First-principles data

Compound, System, Theory, Remark, e²qQ/h of ²⁷Al [MHz]
2H-aluminum nitride, "C–Ti defect pair (CN–TiAl), charge +1, spin 1/2, about C3v symmetry, nucleus: Al with 4 N at 1.89 to 1.90 Å, 4.32 Å from the atom with the most spin, mean of 6 alike", DD-PBE0 on HSE06 geometries, "the sign means little, as η is near 1", 1.20